compound; symmetry; system; theory; specific surface energy [J/m²]
Co₂Al₃; R-3m, No. 166; (10-11) surface plane, 9.4 Å thick film; GGA-PBEsol; 1.71